Calculated properties

Al2O3 (amorphous, 7.2 surface OH per nm²), N atom (bonded to 2 C and Si, and to Al of the surface) of intact adsorbed SiH2(NMe2)2, coverage 0.90 per nm² by r2SCAN ΔSCF on r2SCAN+rVV10 geometries (remark: not checked against measurements; one small patch, and a learned potential made the glass; the surface is metastable, as it has a lower form) -> core-level N 1s binding-energy shift (relative to N bonded to 2 C and Si in gaseous SiH2(NMe2)2) 0.82 eV, initial-state part of the N 1s shift (relative to N bonded to 2 C and Si in gaseous SiH2(NMe2)2) 1.85 eV, final-state (screening) part of the N 1s shift (relative to N bonded to 2 C and Si in gaseous SiH2(NMe2)2) -1.03 eV
gas-phase dissociative ionization e⁻ + Si(NMe2) → Si⁺ + NMe2 + 2 e⁻ by r2SCAN-D4//ωB97X-D3(BJ) (remark: not checked against measurements) -> thermochemical threshold energy at 0 K 12.09 eV